Computed values

Compound; Symmetry; System; Theory; Result
AlGa2P2Sb; I-4m2, tetragonal; external pressure of 4.5 GPa; HSEsol; theoretical energy band gap 1.28 eV
Mg2Cd3S4Se; Imm2; -0.75% biaxial strain in the (001) plane; r2SCAN-L; theoretical direct gap Eg,dir 1.890 eV
Hg2MgS3; Immm, orthorhombic; -; PBEsol; V/N 19.6 A^3/atom
BeCd3Se3Te; R3m, rhombohedral; -; PBEsol; "G_VRH 19.72 GPa; E_VRH 52.72 GPa; highest Γ-point phonon frequency of the simulation cell 423.5 cm^-1; energy relative to the composition-weighted average of BeCd3Se4 and BeCd3Te4 in their P-43m forms 12.68 meV/atom; νH 0.337; isotropic aggregate VP 3.775 km/s"